Calculated properties

O at the asymmetric 35.4° grain boundary (1 -4 1)/(-11 -4 5) (Σ27) in fcc Cu, lowest arrangement found, 9.83 solute atoms per nm² by r²SCAN (remark: the solute changed the boundary's structure; a lower structure may exist) => shortest O-Cu contact 1.84 Å, average Bader charge of the oxygen solutes -1.11 e, average volume of the Voronoi polyhedra around the O solute atoms 10.2 Å3
*CH2C(CH)CH2 + *O → *CH2C(C)CH2 + *OH on Ru(10-15) by optB88-vdW//rev-vdW-DF2 (remark: the same calculation in rev-vdW-DF2 missed its lab check) => E_a relative to separately adsorbed reactants 1.58 eV
a-Si3N4 surface bearing 4.3 NH2 groups and 4.3 NH groups per nm², reaction Mo(CO)6 → MoC6O6(NH2)* (in which the surface's Si-N bond parts, with what it took from the surface in brackets) at a full inhibitor layer of trichloro(propyl)silane (bound by Si(nPr)Cl3 + H* → SiC3H7Cl2* + HCl; 2.6 per nm²), 1.16 nm² of surface per supercell by HSE06-D3(BJ)//r2SCAN+rVV10 (remark: not checked against measurements; a higher saddle may lie on the way; an unconfirmed saddle; its edge-sharing tetrahedra may be unusually reactive; one patch of a glass that a learned potential made; the slab has a lower form) => ΔE_TS (vs. separated reactants) 2.61 eV, activation energy from the adsorbed state 3.27 eV, change in transition-state energy due to the inhibitor (inhibited − uninhibited, most favorable site on each) 1.73 eV
Si(100)-(2×1) slab with one NH2 at the same end of every dimer in a row and one H at the opposite end, Cl atom (in ClMoO2; bonded to Mo) of the adsorbed product of the step N-H* + MoO2Cl2 → N-MoO2Cl* + HCl, adsorbate coverage of 0.85 per nm² by HSE06 ΔSCF on r2SCAN+rVV10 geometries (remark: not checked against measurements; the product may have lower forms; less sure, as electrons probably drifted into a level that the hole pulls down) => chemical shift ΔE_b of the chlorine 2p3/2 binding energy relative to chlorine bonded to molybdenum in MoO2Cl2 vapour -2.84 eV
O vacancy in low-density a-InGaZnO4 (density 5.24 g/cm³), N = 168 atoms, sample 2 by r2SCAN + transition-state theory (remark: a learned potential made the glass; not checked against measurements) => Arrhenius activation energy of the defect diffusivity (q = +2, 100–400 °C) 1.38 eV, log₁₀(D₀ / cm² s⁻¹) for charge state +2, 100–400 °C -2.2
Mo_W in a-W2C, average over sites by r²SCAN (remark: not checked against measurements; a learned potential made the glass; sites were chosen for an easy hop of the host's atom) => defect-pair binding energy with a neighbouring V_W (positive: attractive, negative: repulsive) 0.02 eV, hopping barrier to a neighbouring vacant W site 0.75 eV, Q − Q_self for the vacancy hop, with W as the self-diffusing atom (barrier difference less binding) -0.11 eV
a-Al2O3 (7.2 OH/nm²), Cl atom (bonded to 3 F) of intact adsorbed ClF3, adsorbate coverage of 0.90 per nm² by PBEsol ΔSCF on r2SCAN+rVV10 geometries (remark: its lab check passed, but had no case like this; one small patch, and a learned potential made the glass; the surface is metastable, as it has a lower form; at best metastable, as a reacted form is lower; less sure, as electrons probably drifted into a level that the hole pulls down; functionals disagree widely) => Cl 2p3/2 binding energy (referenced to the vacuum level of the adsorbate-free surface, calibrated to one measured line) 209.10 eV
surface reaction CH2NH_ads → CH2_ads + NH_ads on Mo5Si3(110), Si termination by rev-vdW-DF2 (remark: a much lower path may exist) => r(C···N) of the scissile bond in the transition structure 1.87 Å, imaginary frequency of the transition state (magnitude, rigid slab) 525 cm⁻¹, Bader charge on the adsorbate in the transition state (net) -1.49 e, change in forward activation energy on including zero-point energy -0.09 eV
RuAl (ruthenium aluminide) [Pm-3m, #221], uniaxial tension along [100] superimposed on a constant hydrostatic pressure of 8 GPa, other stress components relaxed, stress and strain relative to the hydrostatic state by r²SCAN => ε_trans along [010] at ε_axial = +1% -0.3 %, ε_trans along [010] at ε_axial = +2.5% -0.8 %, ε_trans along [010] at ε_axial = +5% -1.5 %, ε_trans along [010] at ε_axial = +7.5% -2.2 %, ε_trans along [010] at ε_axial = +10% -2.9 %, ε_trans along [010] at ε_axial = +12.5% -3.5 %
additional F atom in a-TiN, in one cell, at the highest saddle of the easiest endless path, with nearby atoms Ti 1.94, Ti 2.05, N 2.16, Ti 2.25 Å away, without zero-point energy by RPBE on rescaled r2SCAN geometries (remark: not checked against measurements; a cell of the glass isn't fully settled; a most stable site has a host atom moved to another place, and a lower one may have been missed; for H in metallic glasses such barriers are mostly above the measured ones; a learned potential made the glass) => activation energy of the diffusion coefficient 3.47 eV
β-Ga2O3 [C2/m], C on O's site next to Mg on Ga's site, charge +2, at a 6-fold site of Ga and a 3-fold site of O, C1 symmetry, local vibrational mode: the 2nd highest of 2, mainly a stretch of O-C by r²SCAN => fractional contribution of the defect's carbon atom to the kinetic energy of the mode 0.66, normalized kinetic energy distribution (KED) weight in the mode for a neighboring O atom 1.41 Å away from the defect's C 0.25, normalized kinetic energy distribution (KED) weight in the mode for a neighboring O atom 1.38 Å away from the defect's C 0.05
bare Mo(110), (dimethylamino)dimethyl(3,3,3-trifluoropropyl)silane adsorbed, 1.12 nm² cell, gas at 10 Pa by transition-state theory on optB88-vdW//r2SCAN+rVV10 (remark: not checked against measurements) => log10 θ_eq of the intact molecule at 250 °C, neglecting reactions -3.1